Within rev-vdW-DF2, the band of the antisymmetric N-H stretch of NH2 bonded to Si (4 modes per cell) on fully passivated Si(100)-2×1 with one NH2 on each dimer atom along one side of the row and one H on each along the other (computational cell 1.2 nm² in area) (remark: not checked against measurements) is found to have a per-cell infrared absorption intensity for light polarized normal to the surface of 3.4 km/mol.

An S atom (bonded to 4 F, and to Cu of the surface) of intact adsorbed SF4 on adsorbate-free Cu(111) (at a coverage of 1.14/nm²) was studied in RPBE ΔSCF on r2SCAN+rVV10 geometries (remark: its lab check passed, but had no case like this), where its BE(S 2p3/2) relative to the Fermi edge with single-line experimental calibration equals 167.68 eV.

Within rev-vdW-DF2//r2SCAN+rVV10, the reaction Hf* + 4 Cl* + 4 Htfac(g) → Hf vacancy + Hf(tfac)4(g) + 4 HCl(g) (tfac = trifluoroacetylacetonate) at a top Hf atom (originally bonded to 4 O and 3 Cl) on m-HfO2(-111) chlorinated to 9.2 Cl per nm² (periodic surface cell, 1.31 nm² in area) (remark: r2SCAN+rVV10 missed its lab check on which materials etch; includes the strain of a crowded layer; may include a rearrangement of the surface) is found to have an overall ΔE per removed atom of 0.03 eV.

Within r2SCAN+rVV10, planar-constrained hexagonal h-ZnO with 16.7% of the cations replaced by Co (zero external stress, random alloy modelled by one Zn40Co8O48 SQS) (remark: not checked against measurements) is found to have an a-axis length of 3.416 Å and a c-axis lattice parameter of 4.426 Å.

Mn diffusing by the vacancy mechanism in RhAl (No. 221) (occupying the Al lattice site, associated with a missing Al atom) was studied in DFT-r2SCAN, where its net atomic charge of Mn from Bader analysis, lowest-energy state equals 0.85 e, its magnetic moment of Mn in the lowest-energy state equals 3.91 μ_B, its defect-induced volume change upon relaxation, lowest-energy state equals -4.6 Å^3, its shortest Mn-Rh distance in the lowest-energy state equals 2.60 Å and its shortest Mn-Al distance in the lowest-energy state equals 2.94 Å.

Within HSE06 on r2SCAN geometries, an In atom (bonded to 5 O; 3.64 Å from the defect) at interstitial H (charge +1; as a hydroxyl; nearest metals Zn at 2.3 Å, Zn at 2.4 Å, In at 2.5 Å, Zn at 2.5 Å and Zn at 2.6 Å) in amorphous oxide of In and Zn in the atomic ratio 1:2 (remark: such values missed their lab check, which had only other elements; a learned potential made the glass) is found to have a ¹¹⁵In NQCC (C_Q) of 121 MHz.

Within r2SCAN on HSE06 geometries, the complex formed by substitutional B on the Al site and interstitial H in wurtzite AlN (No. 186) (charge 0, spin 1/2, about Cs symmetry, nucleus: Al with 4 N at 1.89 to 1.96 Å, 3.28 Å from the atom with the most spin) (remark: this charge is never the stable one) is found to have an e²qQ/h of ²⁷Al of -3.14 MHz and a Voronoi spin population of the atom of 0.021 electrons.

Within r2SCAN+rVV10, the band of the rock of CH3 bonded to C (mixed with the twist of CH2 bonded to C and two Ru; the 4th highest in wavenumber of 4 such; one mode per cell) at the reacting site after the step ZnEt2 → ZnEt* + Et* on Ru(0001) with 0.25 ML of O in hcp hollows, (2×2) (computational cell 1.0 nm² in area) (remark: not checked against measurements; the product may have lower forms) is found to have a per-cell infrared absorption intensity for light polarized normal to the surface of 0.0 km/mol.

selenium-doped R3m InGaZnO4 with a dopant concentration of 1.4×10²¹ cm⁻³ (11.1% of the gallium sites) (Ga/Zn layer-ordered crystal, periodic neutral dopants on C_s sites, pristine r2SCAN cell, no SOC) was studied in DFT-r2SCAN (remark: not checked against measurements; another form is close in energy, and other methods may prefer it; one dopant per cell can't show mixed charge states), where its number of itinerant carriers in the host bands per dopant equals 0.00.

An O atom (bonded to 2 In and 2 Ga; 3.96 Å from the defect) at an O vacancy holding two H (charge 0; as two H on metals; the missing O was bonded to 3 In and 1 Zn; nearest metals In at 2.2 Å, Zn at 2.2 Å, In at 2.3 Å, In at 2.5 Å and Ga at 3.2 Å) in In-Ga-Zn oxide (amorphous, 4:1:1 metal atomic ratio) was studied in DFT-r2SCAN (remark: such values missed their lab check; a learned potential made the glass; the sign means little, as η is near 1), where its NQCC C_Q for ¹⁷O equals -3.54 MHz and its EFG asymmetry parameter η equals 0.96.

interstitial C near the interface of amorphous Al2O3 on amorphous InGaZn4O7 (5.7 Å into the amorphous InGaZn4O7 from interface 2, bonded to 3 O at charge +4, bonded to 1 In + 2 O at charge +2) was studied in TASK (remark: one site in one model; shallow levels aren't counted; includes a wider rearrangement of the stack; its depth differs with its charge), where its stable charge state q at E_F = E_V (amorphous InGaZn4O7) equals 4 e and its stable charge q with the Fermi energy at the amorphous InGaZn4O7 conduction-band edge equals 2 e.

Within RPBE, a Si dangling bond (backed by three Si, a centre of the Pb family) near the interface of SiO2/Si(001) interface (0.9 Å into the Si from interface 1, total charge 0, reaction: Si-H + H2O → Si-OH + H2) (remark: one path at one site in one model; not checked against measurements) is found to have an activation energy for the reverse reaction, E_a,r of 1.90 eV.

Br hopping between interstitial positions in cubic BN (path: the lowest for long-range travel, charge -1) was studied in DFT-HSE06 (remark: a rival form or path lies close; not checked against measurements), where its pressure derivative of the migration barrier, dE_m/dP equals -2.3 Å^3, its strain derivative of the migration barrier for biaxial strain in the (001) plane (tensile positive), minimum over orientations equals 51 meV/%, its rate of change of the diffusion barrier with equibiaxial tensile strain in the (001) plane, highest value over orientations equals 117 meV/%, its lowest (signed) strain coefficient of the migration energy among orientations, under uniaxial tension along [110] equals -93 meV/% and its upper limit over orientations of the slope of hopping barrier versus tensile strain, uniaxial loading along [110] equals 145 meV/%.

interstitial Cl near the interface of amorphous HfO2 on amorphous InGaZn4O7 (3.2 Å into the amorphous InGaZn4O7 from interface 2, bonded to 3 Hf + 1 In + 1 Zn at charge +3, bonded to 2 Zn at charge -1) was studied in HISS (remark: one site in one model; not converged with the cell's size; the same calculation in HSE06 missed its lab check), where its disproportionation energy U_eff for 2 D^q → D^(q+1) + D^(q−1), q = 0 equals 0.01 eV.

diffusion of the pair of substitutional Si and a vacancy on Ni sites along the coincidence interface of NiAl(110) with Si-terminated 3C-SiC(111) (domain-matched at 10:14 surface unit cells, 10.9° twist, SiC carrying strains of 1.4% and -0.6%) was studied in DFT-PBEsol (remark: the same calculation in r2SCAN missed its lab check; an idealized interface; a path might leave an antisite behind), where its migration barrier along [001] equals 3.20 eV and its migration barrier along [1-10] equals 2.95 eV.

one Cu atom adsorbed on the Ag(111) slab with an applied equibiaxial tensile strain of 3% was studied in r2SCAN+rVV10, where its d_min(adatom–Ag) at the saddle point of the lowest-energy hopping path equals 2.46 Å, its elevation above the unadsorbed surface's outermost atom at the activated state of the easiest hop equals 1.74 Å, its net Bader charge at the saddle point of the lowest-energy hopping path equals 0.03 e and its magnitude of the adatom's Hirshfeld spin moment at the transition state of the lowest-barrier hop equals 0.00 μ_B.

Within HSE06 on r2SCAN geometries, an O atom (bonded to 2 In, 1 Ga and 1 Zn; 3.10 Å from the defect) at an O vacancy (charge +2; the missing O was bonded to 2 In and 2 Zn; nearest metals Zn at 2.2 Å, Zn at 2.2 Å, Ga at 2.7 Å, In at 2.8 Å and In at 2.9 Å) in In-Ga-Zn oxide (amorphous, 1:1:4 metal atomic ratio) (remark: such values missed their lab check; a learned potential made the glass) is found to have a NQCC C_Q for ¹⁷O of 2.25 MHz.

Within optB88-vdW//rev-vdW-DF2, the reaction Pt(CH3)2(CO)2(g) + 2 (CH3)2NNH2(g) → Pt(s) + 2 CH3NCH2(g) + 2 HCN(g) + 2 CO(g) + 5 H2(g) (remark: this method missed its lab check, putting depositions too far uphill) is found to have a ZPE-uncorrected reaction energy (electronic energies only) of 4.73 eV, a reaction free energy at 200 °C with each gas at 1 bar of -1.73 eV, a reaction free energy at 300 °C with each gas at 1 bar of -2.79 eV and a reaction free energy at 400 °C with each gas at 1 bar of -3.87 eV.

An O atom (bonded to 1 Ga and 2 Zn; 1.68 Å from the defect) at interstitial H (charge -1; as a hydroxyl; nearest metals Ga at 2.4 Å, Zn at 2.5 Å, Ga at 2.8 Å, In at 2.8 Å and Zn at 3.0 Å) in In-Ga-Zn oxide (amorphous, 1:4:1 metal atomic ratio) was studied in HSE06 on r2SCAN geometries (remark: such values missed their lab check; a learned potential made the glass; metals trap two of the electrons, and in HSE06 such forms are almost never as stable as charge +1), where its NQCC C_Q for ¹⁷O equals -2.65 MHz.

Within DFT (LDA), wurtzite AlN with Zn on 8.33% of the cation sites and Zr on 8.33% of the cation sites ((0001) film at +1% biaxial strain, one quasi-random Al40Zn4Zr4N48 cell) (remark: the same calculation in HSE06 missed its lab check) is found to have a computed VBM–CBM gap (counting any defect levels) of 2.3 eV.

A C atom (bonded to 3 H and Al; one of 2 alike) of intact adsorbed AlMe2Cl on bare α-quartz SiO2(0001), closed by siloxane bridges (coverage 0.70 per nm²) was studied in r2SCAN on r2SCAN+rVV10 geometries, where its ground-state Bader charge of C equals -0.70 e, its final-state partial charge on C from Bader analysis, including the charge of the core hole equals -1.37 e and its change in adsorbate Bader electron population from the ground state to the core-hole state (overestimates electron transfer) equals 0.05.

The reaction Al-N + H2 → Al-H + H-N of one molecule with one Al-N bond in Al3O3N with an amorphous structure (at a 1.89 Å scissile bond chosen as representative, where the attacked aluminum has 1 O and 3 N ligands and the leaving nitrogen binds 4 Al, its other bonds at 82°, 88° and 114° to this one) was studied in rev-vdW-DF2 on r2SCAN+rVV10 geometries (remark: barely checked against measurements; a learned potential made the glass; other bonds change too; probably about 0.2 eV too low, to judge by coupled cluster on molecules; the search is unsure in glasses with a metal; the attacked bond doesn't fully break), where its TS energy (relative to the isolated molecule and bare glass) equals 2.86 eV and its ΔE‡ relative to the molecule's lowest minimum beside the bond equals 0.78 eV.

Within r2SCAN+rVV10, one adsorbed Ge atom on an Rh(100) substrate (remark: the program warned about an electronic state) is found to have a d_min(adatom–Rh) at the saddle point of the lowest-energy hopping path of 2.34 Å, an elevation above the unadsorbed surface's outermost atom at the activated state of the easiest hop of 1.93 Å, a net Bader charge at the saddle point of the lowest-energy hopping path of 0.41 e and a magnitude of the adatom's Hirshfeld spin moment at the transition state of the lowest-barrier hop of 0.00 μ_B.

Within DFT-r2SCAN, Ir solute in HfC (No. 225) (element-rich limits at μ_i = μ_i(pure element) or where a vacancy formation energy reaches zero, other compounds neglected) (remark: not checked against measurements) is found to have a Hf-rich equilibrium activation enthalpy of interstitial diffusion, with its most stable site as the zero of energy of 6.07 eV and a C-rich equilibrium activation enthalpy of interstitial diffusion, with its most stable site as the zero of energy of 7.52 eV.

Si on N's site in V2N (P-31m) (the lowest of the inequivalent sites, rich limits set by the pure elements or spontaneous vacancies, ignoring other compounds) was studied in RPBE on r2SCAN geometries (remark: not checked against measurements), where its defect formation energy of dissolved Si, V-rich chemical potentials, bulk Si reference equals 2.24 eV and its defect formation energy of dissolved Si, N-rich chemical potentials, bulk Si reference equals 4.78 eV.

An O atom (bonded to 3 In and 1 Ga; 3.24 Å from the defect) at an O vacancy holding one H (charge +1; as H on metal; the missing O was bonded to 1 In and 2 Ga; nearest metals Ga at 1.7 Å, In at 2.2 Å, Ga at 2.4 Å, In at 3.2 Å and Ga at 3.6 Å) in amorphous oxide of In and Ga in the atomic ratio 1:2 was studied in DFT-r2SCAN (remark: not checked against measurements; a learned potential made the glass; without the cell's charged background, about 0.2 eV higher per unit of positive charge; with the core hole its sign may differ), where its initial-state chemical shift of the O 1s binding energy from its mean in the defect-free film equals 0.88 eV and its initial-state contribution to the O 1s binding energy shift, referenced to the same atom with no defect present equals 0.14 eV.

Within ωB97M-V//ωB97X-D3(BJ), the homogeneous gas-phase protolytic reaction between Ta(CH3)(NH2)2Cl2 and NH3 producing Ta(NH2)3Cl2 and CH4 (remark: this method missed its lab check on activation energies) is found to have a H(TS) − H(separated reactants) at 298 K on the singlet (S = 0) surface of 40.2 kJ/mol.

Within DFT-HSE06, substitutional Ta on the Sb site in BiSbTe3 (No. 10) (ordered alloy, chemical potentials referenced to the elemental phases) (remark: an unsure finite-size correction; a hybrid suits this metal reservoir poorly; not checked against measurements) is found to have a formation energy ΔE_f with the Fermi level at the center of the bandgap of -0.01 eV, a ground-state defect charge for E_F − E_V = E_g/2 of 2 e, a defect formation energy at the valence band maximum (q = +2) of -0.64 eV, a defect formation energy at the valence band maximum (q = +1) of -0.25 eV and a defect formation energy at the valence band maximum (q = 0) of 0.31 eV.

Within rev-vdW-DF2, a bilayer of α-In2Se3-type In2Te3 (fourfold side down) sliding from AbBcA BcCaB to AbBcA CaAbC stacking (bottom-up stacking notation, uppercase anions) (remark: not checked against measurements; rough, as the gap is nearly or fully closed; a layer's own planes slip at some shifts, so it may keep its form only by symmetry) is found to have a change in the electrostatic potential step (top vacuum minus bottom vacuum) of 26.4 mV and a switchable out-of-plane polarization P_2D (half the absolute change in dipole per area) of 0.117 pC/m.

grain-boundary diffusion of W in the Σ9 (221)[1-10] symmetric tilt boundary of bcc Mo was studied in DFT-r2SCAN (remark: this method missed its lab check), where its Arrhenius activation energy for diffusion along [1-10], including any point-defect formation term equals 1.72 eV, its Arrhenius activation energy for diffusion along [11-4], including any point-defect formation term equals 2.83 eV, its activation energy in the easiest direction minus the bulk value equals -3.00 eV and its E_a,gb(min) − E_a,bulk + ΔE_seg equals -2.99 eV.

Within r2SCAN+rVV10, zb-GaN:Be,Hf with Be on 25% and Hf on 25% of cation sites (zero external stress, random alloy modelled by one Ga24Be12Hf12N48 SQS) (remark: not checked against measurements) is found to have an a-axis length of 4.485 Å.

Within DFT-HSE06, a Si atom (bonded to 1 O at 1.66 Å and 3 Si at 2.38 to 2.47 Å; 2.0 Å from the defect's centre; 0.4 Å into the Si0.75Ge0.25 from the Si0.75Ge0.25/SiO2 interface at the channel's upper face) at an O vacancy with added F (charge -1; 0.6 Å into the amorphous SiO2 from the Si0.75Ge0.25/SiO2 interface at the channel's upper face) in a stack of HfO2 with an interfacial layer of SiO2 on Si0.75Ge0.25(001) strained to match silicon (remark: one small model of the interface; the alloy is an ordered stand-in) is found to have a silicon partial atomic charge (IAO scheme, ground state) of 0.52 e.